First-principles data

r2SCAN on r2SCAN+rVV10 geometries predicts that a Ti atom (bonded to 4 N, and to 2 O of the surface) of intact adsorbed Ti(NMe2)4 on O(2×1)/Mo(110) with threefold-hollow adsorption at θ_O = 0.5 (adsorbate coverage of 0.89 per nm²) (remark: at best metastable, as a reacted form is lower) has a Bader charge of Ti (ground state) of 2.10 e, a Bader charge of Ti (with the core hole, counting its charge) of 1.75 e and an adsorbate's gain of Bader electrons with the core hole (which overstates the charge transfer) of 1.03.
PBEsol on HSE06 geometries predicts that the complex formed by nitrogen substituting for oxygen and zirconium substituting for hafnium in monoclinic HfO$_{2}$ (charge +2, spin 1/2, on the O site with 3 Hf at a mean 2.08 Å, about C1 symmetry, nucleus: Zr with 6 O at 2.04 to 2.28 Å and 1 N at 2.15 Å, part of the defect, 2.15 Å from the atom with the most spin) has a quadrupole coupling eQVzz/h of ⁹¹Zr of 44.1 MHz and a net spin on the atom (in its Voronoi cell) of -0.004 electrons.
r2SCAN+rVV10 predicts that an unsupported (010) nanosheet comprising 6 cationic layers of orthorhombic Pca21-Hf$_{0.5}$Zr$_{0.5}$O$_{2}$ (polar axis c, Hf and Zr in alternate planes, 2×1 cell, bare, doped with 2 La for Hf and 1 O vacancy per 53 Å² cell, dopants in the second cation layer) (remark: not checked against measurements; includes a move of the O vacancy to the surface; the k-mesh can miss a band edge) has an ionisation energy (face near the dopants) of 7.38 eV, an ionisation energy (far face) of 8.10 eV, an electron affinity (face near the dopants) of 3.34 eV, an electron affinity (far face) of 4.06 eV and a computed band gap (counting any surface states) of 4.04 eV.
PBEsol on rescaled r2SCAN geometries gives the substitutional Mn-S pair (both on Cu sites) in Cu (space group #225) (108-atom host supercell) (remark: not checked against measurements; only an order of magnitude, with no vibrational entropy) a log10 of the equilibrium pairing constant (the pairs' concentration over the product of the lone atoms', all per host atom, in dilute solution at 100 °C) of 2.7 and a log10 of the equilibrium pairing constant (the pairs' concentration over the product of the lone atoms', all per host atom, in dilute solution at 400 °C) of 2.1.
r²SCAN gives iodine-doped cubic ZnS (space group F-43m), 3.12% S-site substitution, 8.0×10²⁰ cm⁻³ (neutral dopants arranged periodically, fixed undoped r2SCAN cell, without spin-orbit interaction) (remark: the same calculation in HSE06 missed its lab check; the sampled k-points may miss some valleys) a Fermi level above the valence band edge of 3.676 eV, a rise of the absorption edge of 1.077 eV, an optical effective mass of the electrons of 0.454 m_e and a unscreened plasma energy of 1.56 eV.
HSE gives sodium substituting for aluminum in wurtzite AlN (charge +2, spin 1, about C3v symmetry, nucleus: Al with 4 N at 1.87 to 1.91 Å, 3.25 Å from the atom with the most spin, mean of 3 alike) (remark: the ground state is unsure; may be spin-contaminated; the isotropic part lacks core polarization) an isotropic ²⁷Al hyperfine coupling a of 13.9 MHz and an axial ²⁷Al hyperfine coupling b (A∥ = a + 2b) of 0.62 MHz.
LAK on r2SCAN geometries predicts that an O atom (bonded to 2 In and 2 Zn; 3.44 Å from the defect) at an O vacancy holding two H (charge 0; as two H on metals; the missing O was bonded to 2 In and 2 Zn; nearest metals In at 2.1 Å, Zn at 2.3 Å, In at 2.4 Å, Zn at 2.6 Å and Zn at 3.7 Å) in a-In–Ga–Zn–O with cation ratio In:Ga:Zn = 5:1:3 (remark: such values missed their lab check; a learned potential made the glass) has a quadrupole coupling C_Q of ¹⁷O of -1.16 MHz.
r2SCAN-D4//ωB97X-D3(BJ) gives gaseous SnF(hmds) (name: (bis(trimethylsilyl)amido)fluorotin) (remark: not checked against measurements) a vertical ionization energy of 8.36 eV, an adiabatic ionization energy of 7.79 eV, a vertical electron affinity of 0.77 eV, an adiabatic electron affinity of 1.14 eV and an anion vertical detachment energy of 1.50 eV.
r2SCAN on HSE06 geometries predicts that the complex formed by fluorine substituting for oxygen and a missing oxygen atom in zircon (ZrSiO$_{4}$) (charge -2, spin 1/2, about Cs symmetry, nucleus: Si with 4 O at 1.63 to 1.67 Å, 2.8 Å from the atom with the most spin) (remark: the isotropic part lacks core polarization) has an isotropic ²⁹Si hyperfine coupling a of 4.17 MHz and an axial ²⁹Si hyperfine coupling b (A∥ = a + 2b) of 0.58 MHz.
r²SCAN gives the 15 non-hydroxyl O atoms (those within 4 Å of the defect) at interstitial H (charge -1; as a hydroxyl; nearest metals Ga at 2.6 Å, Ga at 2.6 Å, Ga at 2.8 Å, Ga at 3.4 Å and Zn at 3.4 Å) in a-In–Ga–Zn–O with cation ratio In:Ga:Zn = 2:3:1 (remark: not checked against measurements; a learned potential made the glass; it may ionize in a larger cell; metals trap two of the electrons, and in HSE06 such forms are almost never as stable as charge +1; without the cell's charged background, about 0.2 eV higher per unit of positive charge) a mean initial-state O 1s binding-energy shift (relative to the same atoms without the defect) of -0.04 eV.
HSE gives the complex formed by manganese substituting for gallium and a missing gallium atom in α-GaN (charge +2, spin 5/2, about Cs symmetry, nucleus: Ga with 4 N at 1.92 to 2.00 Å, 3.17 Å from the atom with the most spin, mean of 2 alike) (remark: a state with opposed spins is lower; the ground state is unsure) a quadrupole coupling eQVzz/h of ⁶⁹Ga of 28.0 MHz, a field-gradient asymmetry η of 0.23, a net spin on the atom (in its Voronoi cell) of 0.009 electrons, a net s spin on the atom (in its PAW sphere) of 0.004 electrons, a net p spin on the atom (in its PAW sphere) of 0.007 electrons and a net d spin on the atom (in its PAW sphere) of -0.001 electrons.
HSE gives bismuth substituting for indium in zinc-blende InP (space group #216) (total spin moment of 0 μB in the +2 charge state and 1 μB in the +1 charge state) (remark: such values missed their lab check) a relaxation energy (charge +2, from the geometry of charge +1) of 0.19 eV, a Huang Rhys factor (charge +2, from the geometry of charge +1) of 7.6, an effective phonon energy (charge +2, along the +2/+1 configuration coordinate) of 24 meV, a relaxation energy (charge +1, from the geometry of charge +2) of 0.21 eV, a Huang Rhys factor (charge +1, from the geometry of charge +2) of 8.3 and an effective phonon energy (charge +1, along the +2/+1 configuration coordinate) of 24 meV.
HSE predicts that O at an interstitial site near the interface between (001)-oriented silicon and its SiO$_{2}$ overlayer in model 2 (0.1 Å into the Si from interface 1, bonded to 2 Si at charge 0) (remark: one site in one model; shallow levels aren't counted) has a stable charge across the gap of Si of 0.00 e.
rev-vdW-DF2 gives the reaction N2O* → NO* + N* on Ru(0001) precovered with 0.6 cymene per nm² (1.59 nm² cell, cymene: p-cymene) (remark: this method missed its lab check on clean surfaces' barriers; any barrier to entering the layer is left out) an energy of the transition state relative to the gas-phase reactant of -1.24 eV.
r2SCAN+rVV10 predicts that an α-In2Se3-type monolayer of AlInTe3 (Te-Al-Te-In-Te from the bottom) (the polar form is the one with its fourfold metal below, lowest form kept from a search in a 1×1 cell, on the polar form's lattice, space group Cm) (remark: not checked against measurements; only roughly relaxed, and may have returned to the polar or another known form) has an energy relative to the polar form of 0.00 meV per 5-atom cell, a magnitude of the electrostatic potential step across it of 1.12 V and a thickness between its outer atomic planes of 7.06 Å.
r²SCAN predicts that Mg-Si co-doped h-BN-like Al$_{0.75}$Sc$_{0.25}$N (2.08% Mg, 2.08% Si of cation sites), constrained to be planar (stress-free, Al$_{34}$Sc$_{12}$SiMgN$_{48}$ SQS supercell, one configuration) (remark: not checked against measurements) has an energy relative to the wurtzite phase of 124.8 meV per formula unit.
HSE06 on r2SCAN geometries predicts that an In atom (with a share of the trapped electrons; neighbours O at 2.14, 2.15, 2.18, 2.24 and 2.39 Å; nearest metal In at 3.11 Å; 1.97 Å from the defect) at an O vacancy with one H 2.8 Å away (charge -1; as H on metal; the missing O was bonded to 4 In; the metals nearest to the vacant site are In at 1.7 Å, In at 2.0 Å, In at 2.2 Å, In at 2.4 Å and Ga at 3.4 Å) in a-In–Ga–Zn–O with cation ratio In:Ga:Zn = 3:2:1 (remark: such values missed their lab check, which had only other elements; a learned potential made the glass; it may ionize in a larger cell; metals trap two of the electrons, and in HSE06 such forms are almost never as stable as charge +1; the sign means little, as η is near 1) has a quadrupole coupling C_Q of ¹¹⁵In of -180 MHz and a field-gradient asymmetry η of 0.88.
PBEsol ΔSCF on r2SCAN+rVV10 geometries predicts that an F atom (bonded to Ge of the surface; one of 3 alike) of reacted ClF3 (split into Cl (on Ge) and 3 × F (on Ge)) on p(2×2) asymmetric-dimer reconstruction of clean Ge(100) (adsorbate coverage of 0.78 per nm²) (remark: not checked against measurements; other products may be lower) has a core-level F 1s binding-energy shift (relative to F bonded to Cl in gaseous ClF3, a mean over 3 such atoms) of -4.39 eV.
r2SCAN + T-matrix and Boltzmann transport predicts that zinc in an interstitial position in 4H-SiC (space group #186) (4H polytype, neutral, 1×10²⁰ defects/cm³, 300 K, RTA) (remark: this method missed its lab check) has a phonon frequency (below which 50% of the heat is carried) of 2.4 THz and a phonon mean free path (below which 50% of the heat is carried) of 770 nm.
r2SCAN-D4//ωB97X-D3(BJ) predicts that the gas-phase DI process e⁻ + Mn(SiH$_{3}$)(CO)$_{5}$ → Mn(SiH$_{3}$)(CO)$_{4}$⁺ + CO + 2e⁻ accompanied by isomerization of the fragment ion (remark: not checked against measurements) has a thermochemical threshold energy at 0 K of 10.06 eV.
HSE06 on r2SCAN geometries predicts that a Zn atom (bonded to 4 O; 2.55 Å from the defect) at interstitial H (charge -1; as a hydroxyl; nearest metals Zn at 2.5 Å, Zn at 2.6 Å, Ga at 2.7 Å, In at 2.9 Å and Zn at 3.0 Å) in a-In–Ga–Zn–O with cation ratio In:Ga:Zn = 1:1:2 (remark: such values missed their lab check; a learned potential made the glass; metals trap two of the electrons, and in HSE06 such forms are almost never as stable as charge +1; includes a lasting rearrangement of the glass) has a quadrupole coupling C_Q of ⁶⁷Zn of 19.2 MHz.
LAK ΔSCF on r2SCAN geometries predicts that a metal with a share of the trapped electrons at an O vacancy holding one H (charge -1; with two electrons trapped on metals) in In-Zn-O in the amorphous phase (In:Zn at. ratio 5:1) (remark: not checked against measurements; a learned potential made the glass; most sites may ionize in a larger cell; some sites aren't minima in HSE06; most sites are probably less stable than at charge +1) has a scatter (1σ) of the core-level In 3d binding-energy shift (over 21 sites where that is In) of 0.23 eV.
HSE gives Pr-doped tetragonal (P42/nmc) HfO$_{2}$ with Pr on 18.8% of cation sites and compensating vacancies on 4.69% of O sites (stress-free, Hf$_{26}$Pr$_{6}$O$_{61}$ SQS supercell, one configuration) (remark: not checked against measurements; the tetragonal cell is distorted, and is tetragonal only on average; nearer to cubic than to tetragonal) a mean optical permittivity of 4.33.
B2GP-PLYP-D3(BJ)//ωB97X-D3(BJ) gives gaseous RuMe(CO) (name: carbonyl(methyl)ruthenium) (remark: not checked against measurements; a ground state's spin is unsure; this method's vertical and adiabatic electronic energies are in an impossible order, so at least one is poor) an adiabatic electron affinity of 1.22 eV.
r2SCAN+rVV10 predicts that the band of the rock of CH3 bonded to C (the lower in wavenumber of 2 such; 4 modes per cell) at the reacting site after the step O-H* + Ru(EtCp)(dmpd) → O-Ru(dmpd)* + EtCpH (dmpd = 2,4-dimethylpentadienyl) on α-cristobalite SiO$_{2}$(101) surface with 4.9 single silanol groups per nm² (lateral cell size 1.6 nm²) (remark: not checked against measurements; the product may have lower forms) has an infrared intensity (per cell, field normal to the surface) of 45 km/mol.
RPBE on r2SCAN geometries gives Sb on W's site in amorphous WSi2 (mean over sites) (remark: not checked against measurements; a learned potential made the glass; some hops differ from the host atom's; sites were chosen for an easy hop of the host's atom) a binding energy to a neighbouring W vacancy (positive if they attract) of 0.93 eV and an activation energy of the vacancy hop relative to W's own (barrier difference less binding) of -2.12 eV.
DD-PBE0 on HSE06 geometries predicts that the complex formed by boron substituting for magnesium and titanium substituting for magnesium in rock-salt MgO (charge +1, spin 1, about C1 symmetry, nucleus: B with 3 O at 1.39 to 1.40 Å and 3 Mg at 2.40 to 2.46 Å, part of the defect, 3.13 Å from the atom with the most spin) has an isotropic ¹¹B hyperfine coupling a of 6.36 MHz, an axial ¹¹B hyperfine coupling b (A∥ = a + 2b) of 0.87 MHz, a quadrupole coupling eQVzz/h of ¹¹B of 3.60 MHz and a net spin on the atom (in its Voronoi cell) of 0.010 electrons.
r²SCAN predicts that an Li atom inserted into amorphous MoN (inserted into the largest voids, then relaxed, average over sites) (remark: a learned potential made the glass) has a Bader charge of Li (at the easiest hop's saddle) of 0.85 e, a Bader volume of Li (at the easiest hop's saddle) of 2.8 Å³, a magnetic moment of Li (at the easiest hop's saddle) of 0 μB and a distance from Li to its nearest atom (at the easiest hop's saddle) of 1.83 Å.
TASK predicts that a Si vacancy near the interface of ZrO2/SiO2 on Si(001) (1.7 Å into the Si from interface 1, the upper (001) face of Si against SiO2, at a site bonded to 4 Si) (remark: one site in one model; one charge is only metastable; a nearby site is lower; a lower state of another sort isn't counted; the defect moves or rebonds away from this site; includes a wider rearrangement of the stack; the same calculation in HSE06 missed its lab check) has a transition level above valence band of Si (+2/+1) of -0.11 eV.
harmonic transition-state theory on optB88-vdW//rev-vdW-DF2 predicts that BH$_{3}$* dissociating to BH$_{2}$* + H* on Rh(111) at 2.5 Me-amd/nm² (1.57 nm² cell, Me-amd: N,N'-dimethylacetamidinate) (remark: the same calculation in rev-vdW-DF2 missed its lab check on clean surfaces' barriers; any barrier to entering the layer is left out) has a log10 of the reaction probability per collision from the gas (300 °C, if the layer doesn't block it) of 0.0.
r²SCAN predicts that an O atom (bonded to 1 In and 2 Ga; 3.55 Å from the defect) at an O vacancy (charge +2; the missing O was bonded to 2 In and 1 Ga; nearest metals In at 2.1 Å, In at 2.7 Å, Ga at 3.0 Å, Ga at 3.0 Å and Ga at 3.2 Å) in In-Ga-O in the amorphous phase (In:Ga at. ratio 1:1) (remark: not checked against measurements; a learned potential made the glass; includes a lasting rearrangement of the glass; without the cell's charged background, about 0.2 eV higher per unit of positive charge; with the core hole its sign may differ) has an initial-state O 1s binding-energy shift (relative to its element's mean in the defect-free film) of -0.26 eV and an initial-state O 1s binding-energy shift (relative to the same atom without the defect) of -0.11 eV.
TASK on r2SCAN+rVV10 geometries predicts that a wurtzite Al$_{0.67}$Sc$_{0.33}$N(0001) thin-film capacitor with its top and bottom Mo(110) electrodes shorted together (8 cation planes thick, ordered alloy with zigzag chains of the rarer cation, bcc Mo strained to fit the film, abrupt single-domain model, with Al in place of the metal of the electrode's first plane at its top interface, polarized toward the top interface) (remark: not checked against measurements; an electrode reconstructed) has an out-of-plane electric field in the film (negative if it opposes the polarization) of 2.2 MV/cm.